Computed values

Task: estimate the r2SCAN result for Mg on Si's site next to Ti on Si's site in 4H-SiC [P63mc] (in its lowest form at each charge) (remark: the spin is unsure; not checked against measurements).
Answer: defect relaxation volume for q = 0 12.8 Å³, dE_f/dε for biaxial strain in the (001) plane, tension positive, q = 0 -350 meV/%, strain sensitivity of the defect formation energy under [100] uniaxial tensile stress, signed minimum over orientations (q = 0) -164 meV/% and rate of change of the formation energy with uniaxial-stress tensile strain along [100], q = 0, highest value over orientations -124 meV/%